DFT results

AM05 gives Mn2Fe3 (space group Fmmm) (remark: doubtful: it includes the strain energy of another functional's geometry) an enthalpy of formation of 0.05 eV atom⁻¹.